DFT results

1. tetragonal HfNi2Sn2 intermetallic (No. 129): r2SCAN plasma frequency ωp 3.65 eV, root-mean-square Fermi velocity 5.10 ×10⁵ m/s, product of electrical resistivity ρ and carrier mean free path λ 19.5 ×10⁻¹⁶ Ω m², lowest free-carrier plasma energy 3.33 eV, ωp,max 3.80 eV, resistivity–mean free path product along the best axis 17.0 ×10⁻¹⁶ Ω m²
2. tetragonal NiPd2Pt2 intermetallic (No. 139): r2SCAN plasma frequency ωp 6.62 eV, root-mean-square Fermi velocity 5.52 ×10⁵ m/s, product of electrical resistivity ρ and carrier mean free path λ 7.04 ×10⁻¹⁶ Ω m², lowest free-carrier plasma energy 5.64 eV, ωp,max 7.06 eV, resistivity–mean free path product along the best axis 6.03 ×10⁻¹⁶ Ω m²
3. orthorhombic SrPtZn intermetallic (No. 62): r2SCAN plasma frequency ωp 4.13 eV, root-mean-square Fermi velocity 6.86 ×10⁵ m/s, product of electrical resistivity ρ and carrier mean free path λ 20.6 ×10⁻¹⁶ Ω m², lowest free-carrier plasma energy 3.77 eV, ωp,max 4.58 eV, resistivity–mean free path product along the best axis 16.9 ×10⁻¹⁶ Ω m²
4. tetragonal MgAg2Ga2 intermetallic (No. 139): r2SCAN plasma frequency ωp 7.53 eV, root-mean-square Fermi velocity 11.0 ×10⁵ m/s, product of electrical resistivity ρ and carrier mean free path λ 9.96 ×10⁻¹⁶ Ω m², lowest free-carrier plasma energy 5.84 eV, ωp,max 8.24 eV, resistivity–mean free path product along the best axis 8.51 ×10⁻¹⁶ Ω m²
5. rhombohedral Hf2V3Ni intermetallic (No. 166): r2SCAN plasma frequency ωp 3.24 eV, root-mean-square Fermi velocity 2.60 ×10⁵ m/s, product of electrical resistivity ρ and carrier mean free path λ 13.2 ×10⁻¹⁶ Ω m², lowest free-carrier plasma energy 2.71 eV, ωp,max 3.47 eV, resistivity–mean free path product along the best axis 11.7 ×10⁻¹⁶ Ω m²
6. monoclinic SrCa3Pt intermetallic (No. 5): r2SCAN plasma frequency ωp 2.34 eV, root-mean-square Fermi velocity 3.86 ×10⁵ m/s, product of electrical resistivity ρ and carrier mean free path λ 36.1 ×10⁻¹⁶ Ω m², lowest free-carrier plasma energy 2.29 eV, ωp,max 2.44 eV, resistivity–mean free path product along the best axis 33.5 ×10⁻¹⁶ Ω m²
7. monoclinic LaY2Pd4Ga2 intermetallic (No. 12): r2SCAN plasma frequency ωp 3.63 eV, root-mean-square Fermi velocity 4.08 ×10⁵ m/s, product of electrical resistivity ρ and carrier mean free path λ 17.1 ×10⁻¹⁶ Ω m², lowest free-carrier plasma energy 2.83 eV, ωp,max 4.72 eV, resistivity–mean free path product along the best axis 11.6 ×10⁻¹⁶ Ω m²
8. tetragonal Sc5Si2As (No. 140): r2SCAN plasma frequency ωp 2.21 eV, root-mean-square Fermi velocity 2.23 ×10⁵ m/s, product of electrical resistivity ρ and carrier mean free path λ 24.5 ×10⁻¹⁶ Ω m², lowest free-carrier plasma energy 1.73 eV, ωp,max 2.41 eV, resistivity–mean free path product along the best axis 21.0 ×10⁻¹⁶ Ω m²
9. YZnAlGe2 (P3m1): r2SCAN plasma frequency ωp 2.52 eV, root-mean-square Fermi velocity 5.61 ×10⁵ m/s, product of electrical resistivity ρ and carrier mean free path λ 48.0 ×10⁻¹⁶ Ω m², lowest free-carrier plasma energy 2.05 eV, ωp,max 2.73 eV, resistivity–mean free path product along the best axis 39.8 ×10⁻¹⁶ Ω m²
10. rhombohedral yttrium nickel phosphide YNi4P2 (No. 166): r2SCAN plasma frequency ωp 4.52 eV, root-mean-square Fermi velocity 4.14 ×10⁵ m/s, product of electrical resistivity ρ and carrier mean free path λ 10.7 ×10⁻¹⁶ Ω m², lowest free-carrier plasma energy 2.43 eV, ωp,max 5.26 eV, resistivity–mean free path product along the best axis 8.13 ×10⁻¹⁶ Ω m²
11. trigonal copper indium selenide CuInSe2 (No. 156): r2SCAN+rVV10 plasma frequency ωp 0.72 eV, root-mean-square Fermi velocity 2.01 ×10⁵ m/s, product of electrical resistivity ρ and carrier mean free path λ 219 ×10⁻¹⁶ Ω m², lowest free-carrier plasma energy 0.63 eV, ωp,max 0.76 eV, resistivity–mean free path product along the best axis 186 ×10⁻¹⁶ Ω m²
12. Cu5Au2Si (I4/mmm): r2SCAN plasma frequency ωp 7.05 eV, root-mean-square Fermi velocity 9.53 ×10⁵ m/s, product of electrical resistivity ρ and carrier mean free path λ 9.65 ×10⁻¹⁶ Ω m², lowest free-carrier plasma energy 6.81 eV, ωp,max 7.17 eV, resistivity–mean free path product along the best axis 9.14 ×10⁻¹⁶ Ω m²
13. Y2Ag5 (Ibam): r2SCAN plasma frequency ωp 3.54 eV, root-mean-square Fermi velocity 3.91 ×10⁵ m/s, product of electrical resistivity ρ and carrier mean free path λ 16.8 ×10⁻¹⁶ Ω m², lowest free-carrier plasma energy 3.28 eV, ωp,max 3.85 eV, resistivity–mean free path product along the best axis 14.3 ×10⁻¹⁶ Ω m²
14. tetragonal hafnium zirconium carbide Hf4ZrC5 (No. 87): r2SCAN plasma frequency ωp 3.48 eV, root-mean-square Fermi velocity 7.02 ×10⁵ m/s, product of electrical resistivity ρ and carrier mean free path λ 30.0 ×10⁻¹⁶ Ω m², lowest free-carrier plasma energy 3.44 eV, ωp,max 3.55 eV, resistivity–mean free path product along the best axis 28.9 ×10⁻¹⁶ Ω m²
15. hexagonal scandium nickel selenide Sc6NiSe2 (No. 189): r2SCAN plasma frequency ωp 2.21 eV, root-mean-square Fermi velocity 1.90 ×10⁵ m/s, product of electrical resistivity ρ and carrier mean free path λ 21.9 ×10⁻¹⁶ Ω m², lowest free-carrier plasma energy 1.38 eV, ωp,max 3.29 eV, resistivity–mean free path product along the best axis 10.7 ×10⁻¹⁶ Ω m²
16. Sr2GaAl7 (P-4m2): r2SCAN plasma frequency ωp 4.12 eV, root-mean-square Fermi velocity 8.29 ×10⁵ m/s, product of electrical resistivity ρ and carrier mean free path λ 26.0 ×10⁻¹⁶ Ω m², lowest free-carrier plasma energy 2.07 eV, ωp,max 4.82 eV, resistivity–mean free path product along the best axis 19.5 ×10⁻¹⁶ Ω m²
17. cubic CaYZnIn intermetallic (No. 216): r2SCAN plasma frequency ωp 4.05 eV, root-mean-square Fermi velocity 6.34 ×10⁵ m/s, product of electrical resistivity ρ and carrier mean free path λ 20.3 ×10⁻¹⁶ Ω m²
18. rhombohedral silver scandium aluminum selenide Ag3Sc3AlSe8 (No. 166): r2SCAN plasma frequency ωp 2.31 eV, root-mean-square Fermi velocity 4.08 ×10⁵ m/s, product of electrical resistivity ρ and carrier mean free path λ 40.1 ×10⁻¹⁶ Ω m², lowest free-carrier plasma energy 2.22 eV, ωp,max 2.35 eV, resistivity–mean free path product along the best axis 38.6 ×10⁻¹⁶ Ω m²
19. ZrTiMnIr (F-43m): r2SCAN plasma frequency ωp 2.96 eV, root-mean-square Fermi velocity 4.90 ×10⁵ m/s, product of electrical resistivity ρ and carrier mean free path λ 29.9 ×10⁻¹⁶ Ω m²
20. hexagonal Zr6NbBi2 intermetallic (No. 189): r2SCAN plasma frequency ωp 2.07 eV, root-mean-square Fermi velocity 2.24 ×10⁵ m/s, product of electrical resistivity ρ and carrier mean free path λ 27.4 ×10⁻¹⁶ Ω m², lowest free-carrier plasma energy 2.06 eV, ωp,max 2.10 eV, resistivity–mean free path product along the best axis 24.9 ×10⁻¹⁶ Ω m²
21. orthorhombic La4AlSn3 intermetallic (No. 25): r2SCAN plasma frequency ωp 2.06 eV, root-mean-square Fermi velocity 3.13 ×10⁵ m/s, product of electrical resistivity ρ and carrier mean free path λ 39.7 ×10⁻¹⁶ Ω m², lowest free-carrier plasma energy 0.82 eV, ωp,max 3.21 eV, resistivity–mean free path product along the best axis 17.0 ×10⁻¹⁶ Ω m²
22. hexagonal zirconium copper silicide Zr3Cu4Si2 (No. 189): r2SCAN plasma frequency ωp 2.13 eV, root-mean-square Fermi velocity 2.57 ×10⁵ m/s, product of electrical resistivity ρ and carrier mean free path λ 31.1 ×10⁻¹⁶ Ω m², lowest free-carrier plasma energy 2.04 eV, ωp,max 2.30 eV, resistivity–mean free path product along the best axis 29.5 ×10⁻¹⁶ Ω m²
23. tetragonal RuPtAg intermetallic (No. 129): r2SCAN plasma frequency ωp 6.33 eV, root-mean-square Fermi velocity 6.08 ×10⁵ m/s, product of electrical resistivity ρ and carrier mean free path λ 7.77 ×10⁻¹⁶ Ω m², lowest free-carrier plasma energy 3.93 eV, ωp,max 7.24 eV, resistivity–mean free path product along the best axis 5.99 ×10⁻¹⁶ Ω m²
24. BaMnSi (P4/nmm): r2SCAN+rVV10 plasma frequency ωp 0.89 eV, root-mean-square Fermi velocity 2.20 ×10⁵ m/s, product of electrical resistivity ρ and carrier mean free path λ 155 ×10⁻¹⁶ Ω m², lowest free-carrier plasma energy 0.29 eV, ωp,max 1.07 eV, resistivity–mean free path product along the best axis 110 ×10⁻¹⁶ Ω m²